First-principles data

compound	space group	case	functional	remark	result
quartz (SiO₂)	P3₂21	H-Hf pair (Hᵢ–Hf_Si), charge 0, spin 1/2, about C1 symmetry, nucleus: H with 6 O at 2.30 to 2.53 Å and 1 Hf at 2.34 Å, part of the defect and with the most spin	PBEsol on HSE06 geometries	this charge is never the stable one	A_iso(¹H) 1276 MHz; ¹H anisotropic hyperfine constant b (A∥ = a + 2b) 4.91 MHz; Voronoi atomic spin population ρ 0.763 electrons
a-InGaZnO₄ model prepared by cooling at 270 K/ps	-	Ga atom (bonded to 4 O; 3.48 Å from the defect) at interstitial H (charge -1; as H on metal; nearest metals Ga at 1.5 Å, Zn at 2.5 Å, In at 2.6 Å, Zn at 2.9 Å and In at 3.3 Å)	r²SCAN	such values missed their lab check; a learned potential made the glass; usually not the lowest form at this charge	⁷¹Ga quadrupole coupling constant (C_Q) -15.5 MHz; quadrupolar asymmetry 0.76
otherwise H-terminated Si(001)-(2×1) with rebonded SB steps	-	reaction Cl* + H* → HCl(g) (recombinative desorption) at the two atoms of the upper terrace's last dimer (Si-Cl and Si-H), in-plane supercell area 4.73 nm²	r2SCAN+rVV10	a bare dimer is flat rather than buckled in some state	d(Cl–H) at the TS (bond formed) 1.33 Å; TS bond length of the Si–H bond that is cleaved 2.40 Å; TS bond length of the Si–Cl bond that is cleaved 3.15 Å; lower-bound estimate of the transition structure's imaginary frequency 37 cm⁻¹
amorphous gallium-zinc oxide (1:5 Ga:Zn)	-	O atom (bonded to 1 Ga and 2 Zn; 3.09 Å from the defect) at an O vacancy (charge +2; the missing O was bonded to 1 Ga and 2 Zn; nearest metals Zn at 2.3 Å, Zn at 2.6 Å, Zn at 2.7 Å, Zn at 2.7 Å and Ga at 3.1 Å)	HSE06 on r2SCAN geometries	such values missed their lab check; a learned potential made the glass; includes a lasting rearrangement of the glass; the sign means little, as η is near 1	¹⁷O quadrupolar coupling constant C_Q -3.80 MHz
H(ads) on Ru(0001) with an existing CO coverage of 7.5 nm⁻²	-	slab cell with a surface area of 1.59 nm²	RPBE//rev-vdW-DF2	the same calculation in rev-vdW-DF2 missed its lab check on clean surfaces	ΔE_f (vs. H₂(g)) -0.28 eV
hydroxylated m-HfO₂(-111) with terminal and bridging OH coverages of 2.3 and 2.3 nm⁻²	-	surface Hf atom (bonded to 6 O, and to N of the adsorbate; 1.8 Å below the adsorbate-free surface's top heavy atom; one of 2 alike) beside the adsorbed product of the step O-H* + Hf(NEtMe)4 → O-Hf(NEtMe)3* + HNEtMe, adsorbate coverage of 0.76 per nm²	r2SCAN+rVV10	the product may have lower forms	smallest bond length d(Hf–O) 2.08 Å; largest bond length d(Hf–O) 2.27 Å; surface–adsorbate Hf–N bond length 2.38 Å
HfZrO₄	Cmmm	Si substituting for Hf (Si_Hf)	r2SCAN with HSE06 band edges + a polaron self-interaction correction	the host's gap may be too narrow; the carriers probably lie mostly on the host's atoms	trap level E_t − E_v (+1/0) 0.90 eV; trap depth E_c − E_t (+1/0) 4.40 eV
F on O's site in amorphous In-Ga-Zn oxide (In:Ga:Zn = 5:1:3)	-	at an O site originally bonded to In at 2.07 Å, Zn at 2.15 Å, In at 2.23 Å, In at 2.34 Å, Fermi level at the conduction band minimum, against ½F2 and ½O2	HSE06 (relaxed in HSE06)	a learned potential made the glass; not checked against measurements; one site in one model; may include the glass's own relaxation; includes a lasting rearrangement of the glass	formation energy in charge state -1 0.26 eV
(2×2)-O_fcc/Ir(111) at θ_O = 0.25	-	F atom (in F2S; bonded to S; one of 2 alike) of reacted SF4 (split into F2OS (with O from the slab, on Ir) and 2 × F (on Ir)), adsorbate coverage of 0.98 per nm²	r2SCAN+rVV10	other products may be lower	r(F-S) 1.58 Å; vertical distance above the highest heavy atom of the adsorbate-free surface 1.6 Å
a-Al₂O₃ (7.2 OH/nm²)	-	isopropoxodimethylaluminium adsorbed on a full inhibitor layer of acetylacetone (enol) (bound by Hacac + OH* → C5H7O2* + H2O; 3.6 per nm²), less one molecule per cell,, in-plane cell area 1.11 nm²	rev-vdW-DF2//r2SCAN+rVV10	not checked against measurements; a better pose may have been missed; one patch of a glass that a learned potential made; the slab has a lower form	adsorption energy of the intact molecule, negative when bound -1.09 eV
gaseous diethyl ether (Et2O)	-	C atom (bonded to 2 H, O and C; one of 2 alike), isolated molecule	PBEsol ΔSCF on r2SCAN+rVV10 geometries	-	E_B(C 1s) (E_vac = 0, calibrated to one experimental line) 292.01 eV; C 1s XPS peak shift in binding energy, referenced to C with 4 bonded H neighbours in CH₄ vapour 1.17 eV
interstitial hydrogen near the HfO₂/Si(001) heterointerface	-	6.9 Å into the amorphous HfO2 from interface 2, the lower (001) face of Si against HfO2, bonded to 1 O at charge +1, bonded to 2 Hf at charge -1	HSE06	one site in one model	net spin magnetic moment in charge state -1 0.00 μ_B; nearest-neighbour distance of the H atom (H–Hf), q = -1 1.876 Å; IAO partial charge on H (charge state -1) -0.28 e
amorphous oxide with a metal composition of In:Ga:Zn = 2:1:3	-	In atom (neighbours O at 2.12, 2.17, 2.18, 2.19, 2.31, 2.31 and 2.52 Å; nearest metal Zn at 2.94 Å), melt-quench model no. 1, without defects	r2SCAN ΔSCF	not checked against measurements; a learned potential made the glass	In 3d BE shift vs. mean In BE of the defect-free film -0.23 eV
AlN glass	-	one Ar atom, bottleneck in one glass cell, ring composition 5 Al + 5 N, center-to-nearest-atom distance 1.44 Å in the unperturbed host, shortest contact r(Ar···Al) = 2.21 Å	rev-vdW-DF2 on r2SCAN+rVV10 geometries	not checked against measurements; a learned potential made the glass; bonds of the glass change; a lower path may be missing	permeation barrier (highest point on the lowest-barrier path through the glass, relative to the free gas) 8.24 eV; diffusion energy barrier ΔE_diff (top of the easiest pathway through the glass, with the lowest-energy site as zero) 4.84 eV
Si solute atom at the [1-10]-axis Σ3 symmetric tilt CSL boundary on the (111) plane of bcc Mo	-	Γ = 1/0.69 atoms/nm²	r²SCAN	this method missed its lab check	energy change on moving the solute from a substitutional site in bulk Mo to the most stable segregation site -0.96 eV
B2 RuAl	Pm-3m	Ta on Al's site	r²SCAN	not checked against measurements	elastic dipole P, with P_ij = P δ_ij (positive for expansion of the host) 7.2 eV